orthorhombic BaLaNb<sub>2</sub>O<sub>3</sub>N<sub>3</sub> (#26) | MPB, on r2SCAN with the gap of HSE06 | least pitch of two waveguides at 633 nm 614 nm
orthorhombic ZnBeTe<sub>2</sub> (#33) | MPB, on r2SCAN with the gap of HSE06 | least pitch of two waveguides at 633 nm 601 nm
baddeleyite-type NbON (#14) | MPB, on r2SCAN+rVV10 with the gap of HSE06 | least pitch of two waveguides at 633 nm 507 nm
tetragonal YAgOTe (#129) | MPB, on r2SCAN with the gap of HSE06 | least pitch of two waveguides at 633 nm 536 nm
HgAsO3 (P-31m) | MPB, on r2SCAN+rVV10 with the gap of HSE06 | least pitch of two waveguides at 633 nm 917 nm